Computed values

r2SCAN predicts that rhombohedral CsZr2(PO4)3 (R-3c, rhombohedral) has a density of 3.70 g/cm³, an energy above competing phases of -42 meV/atom and a cohesive energy of 6.10 eV/atom. In the lab, CsZr2(PO4)3 (R-3c) shows a density of 3.72 g/cm³ (single crystal, directly measured density). r²SCAN+rVV10 gives a (010)-oriented surface of orthorhombic Zn2TaN3 (zinc tantalum nitride) (Cmc21, orthorhombic) a surface energy of 0.85 J/m². r2SCAN predicts that monoclinic Y3Zn4Al7 intermetallic (C2/m, monoclinic) has a surface energy of the lowest termination of the easiest face of 1.16 J/m² and a work function of the lowest termination of the easiest face of 4.07 eV. PBEsol predicts that rhombohedral HfNi6Si4 (hafnium nickel silicide) (R-3m, rhombohedral) has a volume of 11.7 Å³ per atom.